First-principles data

* Mg₃Pt₂Sn₄ (C2/m, no. 12): BEEF-vdW formation enthalpy -0.3 eV/atom
* Co3GeSi (Cmcm): PET-OMat-S (machine-learned potential) (remark: without LO-TO splitting) ω_max(Γ) 380 cm^-1
* TiRhCoSn (R3m, no. 160): r²SCAN magnetic moment 0.0 μ_B/atom
* C₂₀H₁₃Br₂As (P1̄, no. 2): rVV10 atomic volume 12 Å^3/atom
* Sc₂VAsO₈ (I4̄, no. 82): r²SCAN atomic volume 10 Å^3/atom
* SrLi₂Ag (Cmcm, no. 63): r²SCAN bulk modulus B0 21 GPa
* AgYIn2I6 (R3): AM05 (remark: doubtful: it includes the strain energy of another functional's geometry) formation enthalpy -0.8 eV/atom
* PbCdSn₂Se₄ (Cmme, no. 67): PET-MAD-S 1.6 (machine-learned potential) bulk modulus B0 52 GPa